compound & symmetry & system & functional & remark & surface energy [J/m2] \\
\hline
full-Heusler Rh2MnSi & - & (2 1 0)-oriented surface & r2SCAN & - & 1.98 \\
orthorhombic perovskite YScO3 & - & (1 0 0)-oriented surface & r2SCAN & - & 1.43 \\
orthorhombic CuBe2AlTe4 & Pmn2_1 & (1 1 0)-oriented surface & r²SCAN+rVV10 & - & 0.42 \\
monoclinic GdHg11PSe4S7 & Pc & (1 0 0)-oriented surface & r²SCAN+rVV10 & - & 0.33 \\
hexagonal BiGeSe2I & P6_3mc & (0001)-oriented surface & r²SCAN+D4 & - & 0.10 \\
Zr4Mn3Fe3Co2 & R-3m & (11-23) surface & r2SCAN & - & 2.28 \\
orthorhombic Fe2C & Pnnm & (1 1 1)-oriented surface & r2SCAN & - & 2.04 \\
hexagonal Zr5Bi3 & P6_3/mcm & (10-12)-oriented surface & r²SCAN+rVV10 & - & 1.14 \\
triclinic La8Sc8SbAsSe12S8Br2 & P1 & (1 0 -2)-oriented surface & r2SCAN & - & 0.65 \\
trigonal Sc2Zr2Tl4C3 & P-3m1 & (0001)-oriented surface & r2SCAN & - & 0.17 \\
tetragonal Ni7Pt4Zn2In3N2 & P4/mmm & (1 1 3)-oriented surface, nonmagnetic calculation & r2SCAN & - & 1.43 \\
LaAsN2 & P21/c & (010) surface & r2SCAN & - & 0.44 \\
hexagonal HfMoC2 & P6_3/mmc & (11-28)-oriented surface & r2SCAN & - & 2.97 \\
orthorhombic Zr3WRe5 & Cmcm & (1 1 1)-oriented surface & r2SCAN & - & 3.11 \\
trigonal ordered Cs0.5Rb0.5SnP & P3m1 & (0001)-oriented surface & r2SCAN & may be polar & 0.32 \\
orthorhombic ZnSiP2 & Pca2_1 & (1 0 0)-oriented surface & r2SCAN & - & 1.09 \\
monoclinic Cu2HgSiTe2S2 & C2 & (1 1 0)-oriented surface & r2SCAN & may be polar & 0.40 \\
rhombohedral LaThC2 & R-3m & (11-23)-oriented surface & r²SCAN+rVV10 & - & 0.72 \\
Sc2ZrGe3 & Pnma & (001) surface & r2SCAN & - & 1.22 \\
trigonal MgHfN2 & P3m1 & (01-13)-oriented surface & r2SCAN & may be polar & 1.91 \\
orthorhombic LaNi4Si & Cmmm & (0 1 0)-oriented surface, nonmagnetic calculation & r2SCAN & - & 1.71 \\
tetragonal ordered Mg0.5Cd0.5S & I-42d & (1 0 1)-oriented surface & r2SCAN & - & 0.53 \\
orthorhombic Co2Ni3Be4Si2 & Immm & (0 0 1)-oriented surface & r2SCAN & - & 2.41 \\
tetragonal Cd2ZnBeTe4 & I-4 & (1 1 0)-oriented surface & PBEsol & - & 0.33 \\
orthorhombic SrGa2S4 & Fddd & (0 1 0)-oriented surface & r²SCAN+rVV10 & - & 0.66 \\
Sc3WRe5 & P63/mcm & (11-21) surface & r2SCAN & - & 2.87 \\
orthorhombic NaTaN2 & Pmmn & (0 1 0)-oriented surface & r²SCAN+rVV10 & - & 0.90 \\
monoclinic Al3RhO6 & Pc & (0 0 1)-oriented surface & r2SCAN & - & 1.76 \\
trigonal LiPt2 & P-3m1 & (0001)-oriented surface & r²SCAN+rVV10 & - & 0.88 \\
tetragonal Fe2Co & I4/mmm & (1 0 1)-oriented surface & r2SCAN & - & 2.87 \\
hexagonal VRu3 & P6_3/mmc & (10-10)-oriented surface & r2SCAN & - & 2.53 \\
In2Si4O9 & P63/m & (10-11) surface & r2SCAN & perhaps lowered by a distortion & 0.91 \\